First-principles data

Mg3BN3 [P4/mmm], +2.4% uniaxial strain along [110] by rSCAN -> strain energy 2.478 meV/atom, σ (uniaxial, tension positive) 3.166 GPa
sphalerite ZnTe, +2.25% biaxial strain in the (111) plane by MS2 -> strain energy 8.694 meV/atom, average in-plane stress (tensile positive) 2.224 GPa
SnSi6C [Pm], -1.5% biaxial strain in the (100) plane by HISS -> strain energy 5.682 meV/atom, average in-plane stress (tensile positive) -3.732 GPa
zinc-blende Si$_{0.5}$Ge$_{0.5}$, +0.5% biaxial strain in the (111) plane by PBEsol -> strain energy 0.635 meV/atom, average in-plane stress (tensile positive) 0.957 GPa
macedonite (PbTiO$_3$), +2% biaxial strain in the (100) plane by PET-OMAD-S+D3(BJ) (machine-learned potential) -> strain energy 5.565 meV/atom, average in-plane stress (tensile positive) 3.455 GPa
Hf$_2$ZrS$_6$ [Cm, no. 8], +1% uniaxial strain along [100] by r2SCAN -> strain energy 0.666 meV/atom, σ (uniaxial, tension positive) 0.943 GPa
RbMgH$_2$F [P4/mmm, no. 123], +1.5% uniaxial strain along [110] by PBEsol -> strain energy 0.613 meV/atom, σ (uniaxial, tension positive) 1.193 GPa
Cs$_2$SeI$_4$ [I4/mmm, no. 139], +2.4% biaxial strain in the (001) plane by CHGNet 0.3.0+D3(BJ) (machine-learned potential) -> strain energy 1.517 meV/atom, average in-plane stress (tensile positive) 0.210 GPa
Mg2HfTiO6 [R3], +1.5% uniaxial strain along [0001] by SevenNet-0 (machine-learned potential) -> strain energy 1.541 meV/atom, σ (uniaxial, tension positive) 2.991 GPa
Ruddlesden-Popper Ba$_2$ZrO$_4$, +4.5% shear strain between [110] and [001] by WC -> strain energy 5.058 meV/atom, shearing stress 2.170 GPa
hexagonal LiO [P6$_3$/mmc, no. 194], -1.5% uniaxial strain along [11-20], other dimensions held by PET-OMAD-S+D3(BJ) (machine-learned potential) -> strain energy 1.020 meV/atom, σ (uniaxial, tension positive) -2.873 GPa
CaCuTeF [P4/nmm, no. 129], +1.5% biaxial strain in the (001) plane, other dimensions held by SevenNet-0 (machine-learned potential) -> strain energy 3.219 meV/atom, average in-plane stress (tensile positive) 1.703 GPa